Simulation summary

Formula, Space group, System, Method, Result, measured
BePrPt2, P6_222, spin polarization neglected, GGA-PBE, energy of formation -0.89 eV/atom, -
CdF7Rh, Cmcm, -, r²SCAN, volume 15.0 Å³/atom, -
GdPaPt2, P2_1/m, -, r²SCAN, density 14.39 g/cm³; energy above competing phases 16 meV/atom; cohesive energy 6.57 eV/atom; states at Fermi level 1.07 per eV per atom, -
Br6NaRb2Ru, P-3m1, -, r²SCAN, volume 33.4 Å³/atom, -
KS2Sb, Pc, -, HSE06+D3, net moment 0.00 μB/atom, -
cotunnite-type MnF2, Pnma, -, r2SCAN+U+rVV10, largest atomic moment 4.32 μB; magnetisation 0.00 T; lead of parallel spins over the best other order -12 meV per magnetic atom, "MnF2 (rutile, P42/mnm): ordered moment = 4.98 μB (for Mn, extrapolated to 0 K)"
KTlO, C2/m, -, HSE, calculated least direct gap 2.53 eV, -
F2Pb, I-42m, -, r2SCAN+rVV10, density 8.74 g/cm³; energy above competing phases 22 meV/atom; cohesive energy 4.19 eV/atom, "F2Pb (phase not stated): density = 8.24 g/cm³ (293 K, one of two values), cohesive energy = 244.2 kcal/mol (experimental atomization energy per formula unit)"
BaFe2Te4, I4/m, -, "r2SCAN linear response, Monte Carlo", Néel temperature by linear response 369 K, -
V3O5F, Pmn21, -, GGA-PBE, bulk modulus 192 GPa, -
Ni2CoCl6, P-31m, -, r2SCAN+U, volume 21.5 Å³/atom, -
CrCsKO4, P3m1, -, r²SCAN, density 3.50 g/cm³; energy above competing phases 16 meV/atom; cohesive energy 4.48 eV/atom, -
CuIrS3, Pmma, -, HSE, calculated least direct gap 1.43 eV, -
Hf5Tl, P-62m, -, r²SCAN, energy of formation 0.03 eV/atom, -
Cr5F6O6, C2/m, -, r2SCAN+U, energy of formation -2.50 eV/atom, -
AlW2, P-3m1, spin polarization neglected, GGA-PBE, density 13.89 g/cm³; cohesive energy 6.74 eV/atom; states at Fermi level 0.55 per eV per atom, -